First-principles data

compound; space group; system; experimental value; method; remark; calculated VBM–CBM gap [eV]
Ga5P2As2Sb; Cm; (010) surface, 8.0 Å film; -; PBE0@PBE; -; 2.30
(11-20) w-BN surface; P6₃mc; 5.1 Å film; bulk BN (hexagonal, P63/mmc): band gap 6.4 eV (approximate); HSE06@PBE; -; 5.43
(110) ClFLi₂ surface; P4/mmm; 7.1 Å film; -; HSE06+D3(BJ); doubtful: the cells may differ in a second way, such as a distortion that only some of them made, so their differences needn't come from the stated change; 7.48
AuNaSe; P6₃/mmc; -; -; revPBE+D3; -; 0.00
In2AlN3; Cmc21; (100) surface, 5.1 Å film; -; HSE06@PBE; -; 1.38
zinc-blende CdTe; F-43m; (110) surface, 6.9 Å film; bulk CdTe (F-43m): band gap 1.44 eV (298 K); DFT-PBE; -; 1.70
CLaLi₃Se; P3m1; -; -; DFT-PBEsol; -; 1.61
α-cristobalite SiO2; P41212; -; SiO2 (quartz, P3121): band gap 9.0 eV (approximate); PBE+D3; -; 5.43